compound; space group; system; theory; remark; result
K2Pd4P3; I-4m2; -; r²SCAN; -; bulk modulus 83 GPa
Pb4Hf3TeO13; R3m; -; Miller's rule for second-harmonic generation (r2SCAN's χ⁽²⁾, scaled to HSE06's gap); -; phase-matched effective d at 1064 nm in the best direction 0.00 pm/V
TiW3; Immm; -; r²SCAN; -; "density 15.74 g/cm³; energy above competing phases 23 meV/atom; cohesive energy 7.21 eV/atom; states at Fermi level 0.74 per eV per atom"
Cu3PTe4; Pmn21; -; HSE; without spin-orbit coupling; calculated band gap 0.09 eV
La2Mo3O12; C2/c; -; r2SCAN+U; -; "lattice thermal conductivity along a at 300 K by the Boltzmann equation in r2SCAN+U 1.62 W/(m K); lattice thermal conductivity along b at 300 K by the Boltzmann equation in r2SCAN+U 1.27 W/(m K); lattice thermal conductivity along c at 300 K by the Boltzmann equation in r2SCAN+U 1.21 W/(m K); lattice thermal conductivity in its best direction at 300 K by the Boltzmann equation in r2SCAN+U 1.65 W/(m K); free path beyond which half of the heat is carried at 300 K by the Boltzmann equation in r2SCAN+U 9.2 nm; mean lattice thermal conductivity with one isotope of each element at 300 K by the Boltzmann equation in r2SCAN+U 1.38 W/(m K)"
Y2CuSn6; Cmmm; -; r²SCAN; -; volume 24.7 Å³/atom
MgTi4N5; I4/m; -; r²SCAN; -; "root-mean-square Fermi velocity 5.97 10⁵ m/s; plasma frequency along a 4.23 eV; plasma frequency along b 4.23 eV; plasma frequency along c 6.35 eV"
MgBeSe2; Pna21; -; r²SCAN; -; net magnetic moment 0.00 μB/atom
Ba2IrO5; Pnma; -; HSE; -; calculated least direct gap 2.08 eV
Ti2Sn3O10; Cmm2; -; r²SCAN; -; "electronic permittivity 5.03; lowest optical vibration at Γ 35 cm⁻¹; highest vibration at Γ, with the longitudinal shift 781 cm⁻¹; mean frequency of the polar vibrations 44 cm⁻¹"
Sc2BiO; P4/nmm; -; phonons alone in r2SCAN, at 300 K; -; mean free path of electrons at 300 K 4.9 nm
Cu3In2; P-3m1; -; r²SCAN; -; phonon-limited resistivity at 300 K 6.5 μΩ cm
MgZnSeS; P3m1; temperature: 300, mass of: Mg, mass: 112.3; Boltzmann equation in the hybrid HSE06, with Mg's mass set to 112.3; -; "mean lattice thermal conductivity at 300 K by the Boltzmann equation in HSE06, with one element's mass changed 16.16 W/(m K); lattice thermal conductivity in its best direction at 300 K by the Boltzmann equation in HSE06, with one element's mass changed 17.20 W/(m K); lattice thermal conductivity in its worst direction at 300 K by the Boltzmann equation in HSE06, with one element's mass changed 14.08 W/(m K); ratio of the best direction's lattice thermal conductivity to the worst's at 300 K by the Boltzmann equation in HSE06, with one element's mass changed 1.22; mean lattice thermal conductivity with one isotope of each element at 300 K by the Boltzmann equation in HSE06, with one element's mass changed 17.37 W/(m K); mean width of the phonons, as a share of their frequency, at 300 K by the Boltzmann equation in HSE06, with one element's mass changed 1.10 %"
InAlP2; P-4m2; -; r²SCAN; -; "shear modulus 42 GPa; Young's modulus 107 GPa"
HfIrSn; P-62m; -; r²SCAN; -; bulk modulus 180 GPa
PdCd2In; P63/mmc; -; G0W0 from r2SCAN; -; "lifetime of electrons at 2 eV by G0W0 15.2 fs; inelastic mean free path of electrons at 2 eV by G0W0 14.7 nm; inelastic mean free path of electrons at 5 eV by G0W0 3.18 nm; lifetime of holes at 2 eV by G0W0 12.9 fs; inelastic mean free path of holes at 2 eV by G0W0 8.3 nm"
Y2GeP; Cmcm; -; r²SCAN; -; volume 23.0 Å³/atom
VAs; Cmcm; -; r²SCAN; -; "depth of absorption at 30.4 nm by TDDFT 34.7 nm; depth of absorption at 58.4 nm by TDDFT 18.8 nm; reflectance at 30.4 nm by TDDFT 0.13 %; reflectance at 58.4 nm by TDDFT 18.5 %"
CaPdGe2; Cmcm; (131) surface; r²SCAN; -; surface energy 0.76 J/m2
GaSbS4; P2/m; -; vdW-DF3-opt2; -; calculated band gap 0.00 eV
Sr2Pd3Sb4; I4/mmm; -; r²SCAN; -; highest vibration at Γ, without the longitudinal shift 182 cm⁻¹
K5(CN2)3; Im-3m; -; r²SCAN; -; "density 2.08 g/cm³; energy above competing phases 67 meV/atom; cohesive energy 4.46 eV/atom; states at Fermi level 0.82 per eV per atom"
BaMg2S3; Immm; -; G0W0 from r2SCAN; -; "electrons' onset of fast impact ionisation by G0W0 8.87 eV; calculated band gap by G0W0, as the ionisation rates use it 3.79 eV; holes' onset of fast impact ionisation by G0W0 10.8 eV; lifetime of electrons 15 eV above the conduction bottom by G0W0 0.74 fs"
Sc4GeSe3; Pm-3m; -; r²SCAN; -; "density 4.96 g/cm³; energy above competing phases 10 meV/atom; cohesive energy 5.10 eV/atom; states at Fermi level 0.38 per eV per atom"
HfNbO4; I41md; -; r²SCAN; -; volume 12.3 Å³/atom
NiTeO4; P2/c; -; HSE; -; calculated band gap 2.56 eV
HfBi; Cmcm; -; Meep, on r2SCAN; -; "contrast of the mask's dense lines 91.6 %; mask's difference in best focus between two pitches 10.3 nm"
wurtz-stannite Ag2HgGeS4; Pmn21; temperature: 300; r²SCAN; -; lattice thermal conductivity along c at 300 K by the Boltzmann equation in r2SCAN 0.39 W/(m K)
Mg3FeSi2O8; Pmc21; -; r2SCAN+U, with HSE06's ε∞; -; static dielectric constant 7.3
RhSbTe; P213; -; r²SCAN; -; net magnetic moment 0.00 μB/atom
VAu5; Cmmm; -; r²SCAN; -; volume 17.2 Å³/atom
Zr2Ir (112) surface; I4/mcm; -; r²SCAN; -; surface energy 2.02 J/m2